Simulation summary

formula & symmetry & case & functional & remark & result \\
\hline
Ru diffusion along the coincidence interface of Rh(111) with β-Si3N4(0001) & - & matched at 25:3 surface cells, rotated by 30°, Si3N4 strained by 2% and 2% & r²SCAN & this method missed its lab check; an idealized interface & migration energy of the Ru–vacancy pair on Rh sites along [$\bar{1}$01] 2.41 eV; migration energy of the Ru–vacancy pair on Rh sites along [1$\bar{2}$1] 2.41 eV; E$_{m}$^[$\bar{1}$01] (Ru interstitial/interstitialcy) 2.61 eV; E$_{m}$^[1$\bar{2}$1] (Ru interstitial/interstitialcy) 2.61 eV \\
Ge-H bond cleavage in GeH$_{2}$(SiH$_{3}$)-H (SiGe cluster model) by aqueous NH$_{2}$O⁻ & - & 3 further explicit waters, etchant at 1 mol/L, associative path & ωB97M-V/SMD//B3LYP-D4 & this method missed its lab check & ΔE$_{el}$(separated reactants → reactant complex) -23.1 kJ/mol; TS1 electronic energy relative to the free reactants (Ge-O bond forms) 34.9 kJ/mol; electronic energy of the adduct intermediate relative to the separated reactants 24.7 kJ/mol; relative electronic energy of TS2 (Ge–H scission with H transfer, separated reactants = 0) 76.9 kJ/mol; electronic energy of the post-reactive complex measured from the reactants at infinite separation -9.1 kJ/mol \\
Co substituting for Al at the Σ5 (210)[001] symmetric tilt grain boundary in CsCl-type RuAl & - & substituting for Al 2.1 Å from the boundary plane, one solute atom per 1.19 nm² & r²SCAN & not checked against measurements & solute segregation energy, referenced to a substitutional site in bulk RuAl (negative values favour segregation) 0.01 eV \\
S-decorated V_O near the interface between amorphous Al$_{2}$O$_{3}$ and the ($\bar{2}$01) face of β-Ga$_{2}$O$_{3}$ & - & 1.1 Å into the amorphous Al2O3 from interface 1 & TASK & one site in one model; includes a wider rearrangement of the stack; the same calculation in HSE06 missed its lab check & (+2/0) CTL referenced to the VBM of β-Ga$_{2}$O$_{3}$ 1.18 eV \\
amorphous indium-gallium oxide (1:5 In:Ga) & - & Ga atom (bonded to 5 O; 3.33 Å from the defect) at an O vacancy holding one H (charge -1; as H on metal; the missing O was bonded to 1 In and 2 Ga; nearest metals Ga at 1.4 Å, Ga at 1.6 Å, In at 2.4 Å, Ga at 2.9 Å and Ga at 3.4 Å) & HSE06 on r²SCAN geometries & such values missed their lab check; a learned potential made the glass; metals trap two of the electrons, and in HSE06 such forms are almost never as stable as charge +1 & ⁷¹Ga quadrupole coupling constant (C_Q) -17.1 MHz \\
H-terminated Ge(111) (one H per surface Ge atom) & - & etch step (*Ge)2GeF2 + HF(g) + HF(g) → (*Ge)GeF3 + *GeH + HF(g) (HF breaking the Ge-Ge back bond, with a second HF as the proton's relay; once the site has reacted with 1 HF), 1.25 nm² cell & r²SCAN+rVV10 & - & Ge-F distance at the transition state (a bond that the reaction forms) 1.97 Å; F-H distance at the transition state (a bond that the reaction forms) 1.11 Å; Ge-H distance at the transition state (a bond that the reaction forms) 1.77 Å; F···H distance in the TS, shorter of the two bonds that break 1.18 Å; transition-state F-H bond length, longer of the two bonds broken 1.26 Å; scissile Ge–Ge bond length in the transition-state geometry 3.07 Å \\
H_i in a-In-Si-Zn-O (In:Si:Zn = 3:1:2) & - & - & HISS & a learned potential made the glass; not checked against measurements & σ(E$_{m}$,min) over sites, proton hop to another O, q = +1 0.28 eV \\
outward O diffusion step at the RhAl(110) surface terminated by Al and Rh & - & 1.3 O atoms/nm², from its most stable site 2.15 to 4.3 Å deep to that up to 2.15 Å deep & BEEF-vdW + harmonic transition-state theory on rescaled rev-vdW-DF2 geometries and vibrations & not checked against measurements & decadic logarithm of the 200 °C rate coefficient in s⁻¹ 11.7; decadic logarithm of the 300 °C rate coefficient in s⁻¹ 12.0; decadic logarithm of the 400 °C rate coefficient in s⁻¹ 12.2 \\
monoclinic hafnium dioxide & #14 & W-Si pair (W$_{\mathrm{Hf}}$–Si$_{\mathrm{Hf}}$), charge +1, spin 1/2, about C1 symmetry & PBEsol on HSE06 geometries & - & combined contribution of all hafnium atoms to the net spin magnetisation 0.07 electrons; combined contribution of all oxygen atoms to the net spin magnetisation 0.26 electrons; combined contribution of all silicon atoms to the net spin magnetisation 0.00 electrons; combined contribution of all tungsten atoms to the net spin magnetisation 0.67 electrons \\
InAs (F-43m) at 6.25% Sn occupancy of the As site (1.1×10²¹ Sn atoms per cm³) & - & periodic array of neutral dopants, at the undoped r2SCAN+rVV10 lattice, no spin-orbit coupling & r²SCAN & not checked against measurements & height of the valence-band maximum (VBM) above the Fermi energy 0.226 eV; energy difference between the conduction band edge and the Fermi level (E$_{c}$ − E$_{F}$) 0.257 eV \\
zincblende ZnS(110) surface with one H$_{2}$S adsorbed per surface Zn atom and 1/3 of the molecules dissociated to SH + H & - & loss peak (mostly the scissor of SH2 bonded to Zn; the higher in wavenumber of 2 such) in the infrared difference spectrum (after less before, reacting groups only, field normal to the surface, 20 cm-1 line width) of the step S-H* + MoO2Cl2 → S-MoO2Cl* + HCl, 1.2 nm² cell & r²SCAN+rVV10 & the product may have lower forms & harmonic normal-mode frequency 1170 cm^-1 \\
Sb_1 on Co(0001) & - & - & transition-state theory on r²SCAN+rVV10 & this method missed its lab check on barriers; the program warned about an electronic state; the prefactor is assumed, and may be tenfold off; only a scale, as the barrier is under 3 kT & single-path hopping rate in the most favorable direction at 25 °C 5.3e+11 s⁻¹; single-path hopping rate in the most favorable direction at 100 °C 1.1e+12 s⁻¹; single-path hopping rate in the most favorable direction at 250 °C 2.7e+12 s⁻¹; single-path hopping rate in the most favorable direction at 400 °C 4.7e+12 s⁻¹ \\
Ni(tmeda)Cl adsorbed on Ni/Si-terminated NiSi(010) (axes b < a < c) & - & tmeda: tetramethylethylenediamine & rev-vdW-DF2 & - & net Bader charge of the adsorbate -0.25 e; ΔWF on adsorption, 1.73 nm² per adsorbate -1.13 eV; highest harmonic wavenumber of the adsorbate 3056 cm^-1 \\
single Ta atom adsorbed at a close-packed step of Cu(100) & - & - & transition-state theory on PBEsol with r²SCAN+rVV10's prefactor & the same calculation in r2SCAN+rVV10 missed its lab check on barriers; the adatom is metastable, as it's lower once it enters or rearranges the surface; functionals disagree on its spin & Γ$_{edge}$ per path for hops along the step foot at 25 °C 60000 s⁻¹; Γ$_{edge}$ per path for hops along the step foot at 100 °C 2e+06 s⁻¹; Γ$_{edge}$ per path for hops along the step foot at 250 °C 1.1e+08 s⁻¹; Γ$_{edge}$ per path for hops along the step foot at 400 °C 9.7e+08 s⁻¹ \\
amorphous phase of In-Ga-Zn-O with 3:2:1 cation stoichiometry & - & H atom (neighbours Ga at 1.57 Å (which has 3 O), In at 2.15 Å (5 O); nearest O at 2.62 and 2.65 Å) at an O vacancy holding one H (charge -1; as H on metal; the missing O was bonded to 1 In and 2 Ga; nearest metals Ga at 1.8 Å, In at 2.4 Å, Ga at 2.8 Å, In at 3.4 Å and Ga at 3.5 Å) & r²SCAN & such values missed their lab check, which had only other elements; a learned potential made the glass; it may ionize in a larger cell; metals trap two of the electrons, and in HSE06 such forms are almost never as stable as charge +1 & C_Q (e²qQ/h) of ²H 0.078 MHz; quadrupolar asymmetry parameter η$_{Q}$ 0.19 \\
polar orthorhombic (Pca21) ZrO2 with Al on 12.5% of the cation sites and compensating vacancies on 3.12% of the O sites & - & clamped to the polar phase's (111) plane at +2% biaxial strain, in its own lowest orientation, one quasi-random Zr28Al4O62 cell & r²SCAN+rVV10 & not checked against measurements; the polar phase is strongly distorted; the best-oriented polar phase is strongly distorted & energy relative to the polar orthorhombic Pca2_1 film -1.3 meV per formula unit \\
substitutional Ge on the Ta site in amorphous Ta$_{4}$N & - & mean over sites & r²SCAN & not checked against measurements; a learned potential made the glass; other atoms move most in some hops; some hops don't start from their lowest state; sites were chosen for an easy hop of the host's atom & migration barrier into a neighboring Ta vacancy 0.69 eV \\
bare Nb(110) & - & ordered monolayer of the phosphonic acid C6H7O3P (R-PO(OH)2 → RPO3H* + ½ H2, R = phenyl) & rev-vdW-DF2 & this kind of calculation missed its lab check; at one density or more, a packing that reacted further is lower, so the layer may not last; at one density or more, a ring has leant over, and binds through its carbons; at one density or more, a proton has passed between the heads, so the equation gives their average form & packing density with the lowest energy per molecule among 3.72, 4.34 and 5.21 3.72 molecules/nm² \\
O vacancy with added F near the interface of SiO$_{2}$ on the polar faces of 4H-SiC & - & 0.7 Å into the amorphous SiO2 from interface 2, the C face, (000-1), of 4H-SiC against SiO2 & HSE & one site in one model; shallow levels aren't counted; its depth differs with its charge & stable charge state q at E$_{F}$ = E$_{V}$ (4H-SiC) 0.00 e; stable defect charge in the n-type limit (E$_{F}$ = E$_{CBM}$) of 4H-SiC -1 e \\
(Sc + Cl)-doped rutile TiO$_{2}$ (16-f.u. cell, 1 Ti replaced with Sc, 1 O replaced with Cl) & - & lowest arrangement found, stress-free, space group Cm, the ideal rutile cell's axes a ≤ b & PBEsol on r²SCAN+rVV10 geometries & not checked against measurements; the rutile cell can't hold a distortion that may lower it & average Born effective charge of O along the a axis -2.86 e; mean Born effective charge Z*$_{bb}$ of O -2.86 e; average Born effective charge of O along the c axis -3.58 e; average Born effective charge of Cl along the a axis -1.29 e; mean Born effective charge Z*$_{bb}$ of Cl -1.29 e; average Born effective charge of Cl along the c axis -1.56 e \\
amorphous InGaZnO4 of low density (5.24 g/cm³) & - & O atom (neighbours Ga at 1.90 Å (which has 4 O), Ga at 1.93 Å (5 O), In at 2.06 Å (4 O); 2.32 Å from the defect) at an O vacancy (charge +2; the missing O was bonded to 1 In, 1 Ga and 1 Zn; nearest metals Ga at 2.1 Å, In at 2.4 Å, Zn at 2.4 Å, Zn at 2.8 Å and In at 3.2 Å), 1 eV broadening, energy scale calibrated to ZnO's measured peak & r²SCAN with a full core hole & such values missed their lab check; a learned potential made the glass & O K-edge onset energy (σ = 0.25 Mb) 531.97 eV; centroid energy of the O K-edge absorption spectrum between 528 and 548 eV 538.42 eV; O K-edge NEXAFS peak energy (sole peak) 535.6 eV \\
RhSi & Pnma & free-standing 1.91 nm thick (001) film, 24 atomic layers, both faces Si-terminated and cut 0.93 Å above the next Rh layer, 300 K, current along [100] & PBEsol on rescaled r²SCAN geometries & not checked against measurements & ballistic conductance per unit width for a Fermi level shift of -0.2 eV 3.82 G₀/nm; ballistic conductance per unit width for a Fermi level shift of -0.1 eV 2.46 G₀/nm; ballistic conductance per unit width for a Fermi level shift of +0.1 eV 3.73 G₀/nm; ballistic conductance per unit width for a Fermi level shift of +0.2 eV 4.76 G₀/nm \\
anatase TiO2 & I41/amd & vanadium (V, which isn't a vacancy) on Ti's site, charge +2, spin 1/2, about C1 symmetry, nucleus: O with 2 Ti at 2.07 to 2.23 Å and 1 V at 2.09 Å, with the most spin & r²SCAN on HSE06 geometries & a lower, rearranged state exists; in a test radical the isotropic part was over 25% off the all-electron value & ¹⁷O isotropic hyperfine coupling constant -99.6 MHz; uniaxial hyperfine constant b of the oxygen-17 nucleus (A∥ = a + 2b) -122 MHz \\
indium(III) phosphide & - & Pt substituting for In, net spin 2 μB at charge +1 and 3 μB at charge 0 & HSE & the spin is unsure; such values missed their lab check & emission bandwidth at 0 K for electron capture by a center of charge +1 0.13 eV; photoluminescence linewidth at 0 K for recombination of a valence-band hole with the defect in charge state 0 0.11 eV \\
(10$\bar{1}$0) surface of AlN with one OH bonded to each outermost aluminum atom and one H to each outermost nitrogen atom & - & etch step *Al + *NH2 + HCl(g) → *Al-Cl + NH3(g) (HCl turning NH2 into NH3; once the site has reacted with 1 HCl), 0.93 nm² cell & r²SCAN+rVV10 & the path doesn't form the gaseous product; the surface is metastable, as it has a lower form & ΔE$_{ZPE}$, adsorbed reactant to TS -0.09 eV; transition-state ZPVE relative to that of the separated reactants -0.04 eV \\
GaSb (F-43m) at 6.25% Ge occupancy of the Sb site (1.1×10²¹ Ge atoms per cm³) & - & periodic array of neutral dopants, at the undoped r2SCAN+rVV10 lattice, site symmetry -43m & r²SCAN & not checked against measurements & avg. NN bond length at the Ge atom 2.460 Å; displacement of the Ge atom from its ideal lattice site 0.00 Å; ⟨d$_{NN}$⟩ of the replaced atom in the pure host 2.643 Å \\
zinc-blende GaAs & F-43m & As on Ga's site next to N on As's site, charge 0, C3v symmetry, local vibrational mode: the 2nd highest of 2 & r²SCAN & may lie within the host's longitudinal optical band & change in harmonic vibrational frequency on ¹⁵N labelling of the ¹⁴N atom of the defect -2.1 cm^-1 \\
amorphous SiO$_{2}$ with 4.1 F/nm² & - & etch step (*O)2SiF2 + F(g) → (*O)SiF3 + *O• (F• breaking the Si-O back bond, from the Si side), at a site where one Si atom starts bonded to F at 1.56, F at 1.58, O at 1.60, O at 1.61 Å, 1.45 nm² cell & r²SCAN+rVV10 & this method missed its lab check on barriers; one patch of a glass that a learned potential made; one site of one small amorphous model; semilocal DFT tends to lower or remove radicals' barriers; the surface is metastable, as it has a lower form & E$_{a}$ from the adsorbed state 0.08 eV; apparent activation barrier relative to the separated reactants -0.35 eV; reverse barrier 0.23 eV \\
tantalum disilicide & #180 & O bound to the Ta vacancy, O next to 3 Si & r²SCAN+rVV10 on rescaled r²SCAN geometries & not checked against measurements & binding energy E$_{b}$ between the vacancy and the O interstitial (zero-point vibrations omitted, positive if binding is favourable) 1.80 eV; energy released when the vacancy captures an interstitial O atom (positive if exothermic, with r²SCAN zero-point correction) 1.81 eV \\
adsorbate-free Rh(111) & - & reacted TiI4 (split into I3Ti (on Rh) and I (on Rh)), coverage 1.01 per nm² & r²SCAN on r²SCAN+rVV10 geometries & other products may be lower & post-adsorption work function φ 4.30 eV \\
acid hydrolysis of the Si–N bond in the silicon nitride cluster model Si(NH$_{2}$)$_{3}$-NH$_{2}$ by H$_{3}$O⁺ in aqueous solution & - & 2 further explicit waters, etchant at 1 mol/L, associative path & DLPNO-CCSD(T)/CBS//B3LYP-D4 plus ωB97M-V/SMD solvation & this method missed its lab check & reactant-complex free energy at 25 °C, referenced to the free reactants -34.8 kJ/mol; ΔG of TS1 for Si-O bond formation at 25 °C with respect to the separate reactants -18.8 kJ/mol; free energy of intermediate 1 (adduct) at 25 °C with respect to the separated reactants -31.9 kJ/mol; free energy at 25 °C of the second activated complex (3 hydrogen transfers) relative to the sum of the individual reactant free energies -16.0 kJ/mol; second-intermediate free energy referenced to the free reactants (adduct, 25 °C) -106.3 kJ/mol; Gibbs energy ΔG of the Si–N bond-breaking transition state TS3 at 25 °C referenced to infinitely separated reactants -66.9 kJ/mol \\
4H-carborundum & - & O-Al pair (O$_{\mathrm{i}}$–Al$_{\mathrm{Si}}$), in its lowest form at each charge & r²SCAN & not checked against measurements & minimum eigenvalue of the elastic dipole tensor P(q = +1), electron chemical potential at the VBM (positive for a defect that expands the host) 10.0 eV; elastic dipole tensor, middle principal component, q = +1, E$_{F}$ at VBM, positive if the defect expands the lattice 14.9 eV; largest eigenvalue of the defect force-dipole tensor at charge +1, with the Fermi level at the valence band edge (positive when the defect expands the lattice) 29.0 eV \\